DFT results

At the DFT-r2SCAN level, Ta2Cu (I4/mcm, No. 140) shows a computed band gap of 0.00 eV.
According to DFT-r2SCAN, VCo10B3 (Fm-3m, No. 225) has a volume of 9.8 Å³/atom.
At the r2SCAN+U level, MgCo4O8 (C2/m, No. 12) shows a nearest neighbours (Co–O) of 1.87 Å and a nearest neighbours (Mg–O) of 2.07 Å.
According to DFT-r2SCAN, Cu2PtSn (Pmmn, No. 59) has an interband ε2 (0.5 eV) of 63, an interband ε2 (0.75 eV) of 33, an interband ε2 (1 eV) of 21, an interband ε2 (1.25 eV) of 13, an interband ε2 (1.5 eV) of 11 and an interband ε2 (2 eV) of 12.
At the DFT-r2SCAN level, NiSn2 (P-1, No. 2) shows a mean Bader basin volume (Ni) of 14.1 Å³ and a mean Bader basin volume (Sn) of 23.5 Å³.
According to r2SCAN+rVV10, Tl2PbZrSe4 (C2/c, No. 15) has an energy above hull of 0.0 meV/atom, a cohesive energy of 4.04 eV/atom, a density of 7.56 g/cm³ and a formation energy with spin-orbit coupling of -0.903 eV/atom.
At the DFT-r2SCAN level, Y5Ru3 (C2/m, No. 12) shows a nearest neighbours (Ru–Ru) of 2.55 Å and a nearest neighbours (Y–Ru) of 2.79 Å.
According to DFT-r2SCAN, CuCo2Se4 (C2/m, No. 12) has a reflectance (450 nm) of 47 %, a reflectance (550 nm) of 55 %, a reflectance (633 nm) of 54 % and a reflectance (650 nm) of 52 %.